crystal  symmetry  system  functional  remark  result
hexagonal ErZnTl  P6<sub>3</sub>/mmc  (20-23) face, half a plane of Er termination above Zn  DFT (r2SCAN)  -  outward relaxation of surface Er atoms relative to the slab center -0.29 Å
TiCuGa2  P4/mmm  (001) surface, ending in half a plane of Ga over TiCu  DFT (r2SCAN)  -  outward relaxation of surface Ga atoms relative to the slab center -0.28 Å
chalcopyrite In<sub>0.5</sub>Al<sub>0.5</sub>As  -  As on the Al site, growth conditions giving the lowest defect formation energy  r²SCAN+rVV10 with HSE06 band edges  -  E<sub>f</sub>(q = +2, E<sub>F</sub> = E<sub>VBM</sub>) 0.06 eV; E<sub>f</sub>(q = +1, E<sub>F</sub> = E<sub>VBM</sub>) 0.59 eV; E<sub>f</sub>(q = 0, E<sub>F</sub> = E<sub>VBM</sub>) 1.55 eV; E<sub>f</sub>(q = -1, E<sub>F</sub> = E<sub>VBM</sub>) 3.41 eV; E<sub>f</sub>(q = -2, E<sub>F</sub> = E<sub>VBM</sub>) 5.51 eV
MgSiP2  Pna21  (100) surface, ending in P over Mg, from the bulk band edges  hybrid DFT (HSE06)  -  electron affinity (EA) 3.45 eV
Ga2SnTe  I-42d  (110) surface, ending in Ga2SnTe over Ga2SnTe  r²SCAN+rVV10  -  direction-averaged surface stress (tensile positive) 0.5 N/m
monoclinic BaSi<sub>2</sub>O<sub>4</sub>(OH)<sub>2</sub>·2H<sub>2</sub>O  P2<sub>1</sub>/c  (100) face, H termination above half a plane of O<sub>2</sub>H<sub>2</sub> and OH, from the bulk band edges  hybrid DFT (HSE06)  -  electron affinity (EA) 0.70 eV
monoclinic ZrO<sub>2</sub>  -  diffusion of interstitial Ru, q=+4, unpaired electrons: 2  DFT (r2SCAN)  this method missed its lab check  activation energy for migration along [1 0 1] 2.93 eV
monoclinic ordered ZnSnSb<sub>0.5</sub>As<sub>1.5</sub>  C2  (001) face, half a plane of Sb termination above Zn  r²SCAN+rVV10  -  outward relaxation of surface Sb atoms relative to the slab center -0.06 Å